formula  case  method  remark  defect level (0/-1) above EV of germanium [eV]
Ge_DB (three Ge neighbors) in the vicinity of the interface between N-containing GeO₂ and Ge(001)  in the germanium, 0.9 Å away from interface 1  TASK  one site in one model; one charge is only metastable; the same calculation in HSE06 failed its lab check on Si and SiC  -0.08